peroxide O-O bond arising from self-trapping of holes (net charge +2) in amorphous In-Ga-Zn-O with [In]:[Ga]:[Zn] = 2:1:3, on atoms within a few Å of an O site at the top of the valence band, originally bonded to Ga at 1.98 Å, Zn at 2.02 Å, In at 2.22 Å, In at 2.30 Å, Fermi level at the conduction band minimum, against the perfect film / HSE06 (relaxed in HSE06) (remark: a learned potential made the glass; not checked against measurements, and a related check on crystals missed; one site in one model) / E^f (q = +2) 3.53 eV
VRh in P4/mmm, r2SCAN structure / r2SCAN + spin-orbit coupling (remark: the lattice has imaginary phonons at 295 K in one or more functionals) / ballistic conductance per unit area across the (001) plane 1.22 ×10¹⁵ S/m² / ballistic conductance per unit area across the (100) plane 1.35 ×10¹⁵ S/m² / ballistic conductance per unit area across the (110) plane 1.50 ×10¹⁵ S/m² / ballistic conductance per unit area across the (101) plane 1.42 ×10¹⁵ S/m² / ballistic conductance per unit area across the (111) plane 1.51 ×10¹⁵ S/m²
4H-SiC, F interstitial defect adjacent to a Si vacancy, 4H polytype, charge -1, spin 1, on the hexagonal site of Si, about Cs symmetry, nucleus: Si with 4 C at 1.81 to 1.90 Å, 1.81 Å from the atom with the most spin, mean of 2 alike / r2SCAN on HSE06 geometries / Voronoi atomic spin population ρ 0.002 electrons
bare W(110), trimethylamine adsorbed, 1.13 nm² cell / optB88-vdW//r2SCAN+rVV10 (remark: not checked against measurements) / energy of molecular adsorption, with negative values meaning bound -1.27 eV
an antiparallel bilayer of WSi2N4 sliding from AbBcBbA BaAcAaB to AbBcBbA CbBaBbC stacking, sites lettered from the bottom, anions in capitals / optB86b-vdW (remark: not checked against measurements; sensitive to the choice of valence shells) / interlayer binding energy (in AbBcBbA BaAcAaB stacking) 29.87 meV/Å² / sliding barrier (out of AbBcBbA BaAcAaB stacking) 39.60 meV per unit cell / sliding barrier per area (out of AbBcBbA BaAcAaB stacking) 5.406 meV/Å² / sliding barrier (out of AbBcBbA CbBaBbC stacking) 0.62 meV per unit cell / peak interlayer shear stress (out of AbBcBbA BaAcAaB stacking) 1124 MPa
alpha-quartz GeO₂, oxygen divacancy, charge -1, spin 1/2, about C2 symmetry, nucleus: Ge with 2 O at 1.83 Å, with the most spin / HSE (remark: the isotropic part lacks core polarization) / isotropic component of the germanium-73 hyperfine tensor -494 MHz / ⁷³Ge anisotropic hf coupling A_aniso (A∥ = A_iso + 2A_aniso) -9.14 MHz
single gas-phase pair of neutral He and Hf atoms, lowest state found, E(AB) − E(A) − E(B) / scalar-relativistic CCSD(T) (remark: not checked against measurements; lacks spin-orbit coupling, which matters here) / interaction energy at a separation of 3.25 Å 0.058 eV
a C dangling bond (backed by three Si) near the interface of SiO2 on the polar faces of 4H-SiC (model 2), 0.8 Å into the 4H-SiC from interface 2, the C face, (000-1), of 4H-SiC against SiO2, total charge 0, reaction: C• + H2 → C-H + H / r²SCAN (remark: one path at one site in one model; the same calculation in HSE06 missed its lab check) / barrier for the forward reaction 0.81 eV / ETS − EFS 0.61 eV / ΔE = E_final − E_initial 0.20 eV
N on O's site in a stack of amorphous HfO2 between Ti3AlC(001) electrodes, 1.6 Å from the electrode's outer plane at interface 1, at a site bonded to 1 Al + 2 Hf, 7.2×10¹³ per cm² / LAK (remark: one site in one model) / Bader electrons gained by the electrode from the defect -0.41 / Bader charge of the N atom -2.00 e
In-Ga-Zn oxide (amorphous, 2:1:2 metal atomic ratio), O vacancy holding one H (charge 0; as H on metal; the missing O was bonded to 2 In and 2 Zn; nearest metals Zn at 1.9 Å, In at 2.1 Å, In at 2.3 Å, Zn at 2.4 Å and Ga at 2.7 Å) / LAK on r2SCAN geometries (remark: not checked against measurements; a learned potential made the glass; it may ionize in a larger cell; this form is never the stable one in HSE06) / In, Ga and H hyperfine-induced ESR width (SD of the full spectrum about its centre) 106.0 mT / standard deviation of the full EPR spectrum due to In, Ga and H hyperfine splittings excluding the largest-contributing nucleus 11.4 mT / normalized participation ratio of the spin density (~160-atom cell) 0.039
gaseous CuMe2⁻, singlet, anion of: dimethylcopper / ωB97X-D3(BJ) / zero-point vibrational energy (ZPVE) 1.832 eV
β-Si3N4(0001) with 6.0 OH and 6.0 NH per nm², tetrakis(dimethylamido)hafnium adsorbed, 1.50 nm² cell / transition-state theory on ωB97M-V//r2SCAN+rVV10 (remark: not checked against measurements; the slab has a lower form) / Arrhenius activation energy of molecular desorption at 250 °C 0.96 eV / log10 of the rate constant for non-dissociative desorption in s⁻¹ at 150 °C 9.2 / log10 of the rate constant for non-dissociative desorption in s⁻¹ at 250 °C 11.4 / log10 of the rate constant for non-dissociative desorption in s⁻¹ at 350 °C 12.8
electron-impact ion-pair formation from gas-phase VO(NH₂)₂ giving V(NH₂)₂⁺ and O⁻ / B2GP-PLYP-D3(BJ)//ωB97X-D3(BJ) (remark: not checked against measurements) / 0 K thermochemical limit for the reaction 12.50 eV
a-InGaZnO₄ model prepared by cooling at 3 K/ps, Ga atom (bonded to 5 O; 3.29 Å from the defect) at an O vacancy holding one H (charge +1; as H on metal; the missing O was bonded to 1 Ga and 2 Zn; nearest metals Ga at 1.5 Å, Zn at 2.0 Å, Zn at 2.6 Å, Ga at 2.9 Å and Ga at 2.9 Å) / LAK on r2SCAN geometries (remark: such values missed their lab check; a learned potential made the glass; includes a lasting rearrangement of the glass) / ⁷¹Ga NMR quadrupolar coupling parameter C_Q -7.6 MHz
gas-phase silylation NiCp2 + SiH4 → Ni(SiH3)Cp + CpH / transition-state theory with Eckart tunneling on PW6B95-D3(BJ)//ωB97X-D3(BJ) (remark: not checked against measurements) / log10 k at 100 °C (high-pressure limit, k in cm³ molecule⁻¹ s⁻¹) -35.4 / log10 k at 200 °C (high-pressure limit, k in cm³ molecule⁻¹ s⁻¹) -30.5 / log10 k at 300 °C (high-pressure limit, k in cm³ molecule⁻¹ s⁻¹) -27.3 / log10 k at 400 °C (high-pressure limit, k in cm³ molecule⁻¹ s⁻¹) -25.0
SiO₂ (amorphous, surface OH: 4.1 nm⁻²), band of the bend of OH bonded to Si (mixed with the Si-O stretch of OH bonded to Si; motion of the slab's own bonds; the lower in wavenumber of 2 such; one mode per cell) at the reacting site before the step O-H* + Si(nPr)Cl3 → O-Si(nPr)Cl2* + HCl, 1.5 nm² supercell / GGA-PBEsol (remark: such values missed their lab check in r2SCAN+rVV10; one small patch, and a learned potential made the glass; less sure, as it couples to atoms that were held) / wave number (harmonic) 812 cm^-1
bare NiAl(110), surface Al atom (bonded to 6 Ni and 2 Al, and to N of the adsorbate; 0.2 Å above the adsorbate-free surface's top heavy atom) beside intact adsorbed N2H4, coverage 1.08 per nm² / r2SCAN ΔSCF on r2SCAN+rVV10 geometries (remark: its lab check passed, but had no case like this) / Al 2p3/2 BE shift from the substrate signal 0.25 eV / initial-state Al 2p3/2 chemical shift referenced to the substrate signal 0.33 eV / Al 2p3/2 core-level shift from the substrate line (final-state part only) -0.08 eV
In-Ga-Zn oxide (amorphous, 4:2:3 metal atomic ratio), H atom (neighbours Zn at 1.78 Å (which has 4 O); nearest O at 2.09 and 2.16 Å) with the most spin in its sphere at interstitial H (charge 0; as H on metal; nearest metals Zn at 1.8 Å, Ga at 2.6 Å, Zn at 2.8 Å, In at 2.8 Å and In at 3.1 Å) / r²SCAN (remark: a learned potential made the glass; the structure isn't a minimum in HSE06; this form is never the stable one in HSE06) / site-projected s spin magnetisation (PAW sphere) 0.258 electrons
CH₃N(CH₂)CH₃_ads → CH₃N(CH₂)CH₂_ads + H_ads on aluminum-terminated RuAl(100) / rev-vdW-DF2 (remark: this method missed its lab check) / activation energy from the adsorbed reactant 1.36 eV
GaAl7N8 in Cm, interstitial Mo, an ordered alloy / G₀W₀@r2SCAN + r2SCAN relaxation energies (remark: a lower state may be missing; less sure for a partly filled d or f shell; a charge may not be stable; the host's gap may be too narrow; not converged with the cell's size; not checked against measurements) / acceptor ionization energy (0/-) 5.55 eV / (-/2-) CTL above the VBM 5.47 eV
F atom transfer from adsorbed CF₃CCHC(CF₃)O to the Al-terminated θ-CuAl₂(001) surface, leaving CF₃CCHC(CF₂)O* / rev-vdW-DF2 (remark: not checked against measurements; the surface itself rearranges) / ΔE_rxn (species adsorbed separately) -1.98 eV
dissociation step CCCCC(ad) → CCCC(ad) + C(ad) on δ-Ni₂Si(100) with nickel termination (unit cell with b < a < c) / r2SCAN+rVV10//rev-vdW-DF2 (remark: not checked against measurements) / ΔE_rxn (species adsorbed separately) 0.45 eV
gaseous B2(OH)4, name: tetrahydroxydiboron / ωB97M-V without VV10//ωB97X-D3(BJ) / dipole moment 0.00 D / mean static electronic polarizability ⟨α⟩ 6.76 Å³
amorphous Ga-Zn-O with Ga:Zn = 5:1, O atom (bonded to 3 Ga; 3.64 Å from the defect) at interstitial H (charge -1; as H on metal; nearest metals Ga at 1.7 Å, Ga at 2.0 Å, Ga at 2.5 Å, Zn at 2.9 Å and Ga at 3.1 Å) / HSE06 on r2SCAN geometries (remark: such values missed their lab check; a learned potential made the glass; usually not the lowest form at this charge) / ¹⁷O QCC (C_Q) 4.80 MHz
polar orthorhombic (Pca21) Hf₀.₅Zr₀.₅O₂ with Sc on 6.25% of the cation sites and compensating vacancies on 1.56% of the O sites, epitaxially strained to the (001) plane of the polar phase at +3% biaxial strain, in its own lowest-energy orientation, single Hf₁₅Zr₁₅Sc₂O₆₃ SQS / r2SCAN+rVV10 / CN_eff(Sc) 5.9 / mean bond length at Sc sites 2.145 Å / CN_eff(Hf) 6.5 / mean bond length at Hf sites 2.139 Å / CN_eff(Zr) 6.4 / mean bond length at Zr sites 2.150 Å
atomic N on the mono-H Si(100) 2×1 dimer surface, adsorbate loading of 0.85 per nm² / r2SCAN+rVV10 (remark: the gap nearly closes, so it's sensitive to the cell and method; a bond of the surface opens) / surface distortion energy 1.24 eV / interaction energy (E_int) of the distorted fragments, adsorbate and surface -5.80 eV / nonlocal vdW term of the adsorption energy -0.07 eV / ΔZPVE upon adsorption 0.09 eV / maximum harmonic frequency of the adsorbate 1095 cm^-1
TiSi₂(001) (Strukturbericht C54, clean surface), Si atom (in C3H9Si; bonded to 3 C, and to Si of the surface) of reacted SiHMe3 (split into C3H9Si (on Si and Ti) and H (on Si and Ti)), coverage = 0.64/nm2 / r2SCAN+rVV10 (remark: the thin slab distorts; the surface is metastable, as it has a lower form; other products may be lower) / smallest bonded Si–C distance 1.88 Å / d_max(Si–C) 1.91 Å / length of the Si–Si bond to the surface 2.38 Å / height along the surface normal, measured from the adsorbate-free slab's topmost heavy atom 2.4 Å
gas-phase dissociative electron attachment e⁻ + ZrCl(OMe)3 → ZrCl(OMe)2⁻ + OCH3 / ωB97M-V//ωB97X-D3(BJ) (remark: not checked against measurements) / 0 K thermochemical limit for the reaction 4.28 eV
aqueous [SbF2(OH)4]⁻, octahedral, singlet / ωB97M-V/SMD//B3LYP-D4 with no outer waters / IAO partial charge of Sb 2.48 e / ⟨q_IAO⟩ of the F ligands -0.67 e / mean IAO charge of the hydroxo ligands -0.54 e / IAO partial charge of the most positively charged hydrogen atom 0.403 e
the gas-phase dissociative electron attachment e⁻ + YCl2(OEt) → YCl2 + OEt⁻ / PBE0-D3(BJ)//ωB97X-D3(BJ) (remark: not checked against measurements) / 0 K thermochemical limit for the reaction 3.37 eV
lone Ir adatom on Ir(111) strained biaxially by −1.5% / r2SCAN+rVV10 / dTS(ad–Ir), shortest, lowest-barrier hop 2.41 Å / saddle-point height over the outermost atom of the clean surface, lowest-energy hopping path 1.97 Å / Bader charge at the saddle point for the most favorable hop -0.03 e / absolute Hirshfeld spin moment of the adatom at the saddle point of the easiest hop 1.21 Bohr magnetons
In-Ga-Zn oxide (amorphous, 1:3:2 metal atomic ratio), O atom (neighbours Ga at 1.85 Å (which has 4 O), Zn at 2.10 Å (4 O), In at 2.11 Å (5 O)), defect-free, melt-quenched sample 2, broadened by 1 eV, energy scale aligned to the experimental peak of ZnO / LAK with a full core hole on r2SCAN geometries (remark: such values missed their lab check; a learned potential made the glass) / O K-edge absorption onset at a cross section of 0.25 Mb 531.95 eV / O K-edge absorption centroid position in the 528–548 eV window 538.14 eV / O K-edge NEXAFS peak position (1st of 2) 533.5 eV / energy of the 2nd of 2 peaks in the O K-edge XANES 542.8 eV